Calculated properties

Compound & Space group & Method & Result \\
\hline
Cs$_{3}$LaOBr$_{4}$ & Immm, orthorhombic & r2SCAN & total magnetic moment per atom 0.0 Bohr magnetons per atom \\
PbReO4I & Pmn21 & r²SCAN+rVV10 & theoretical E$_{g}$ 2.4 eV \\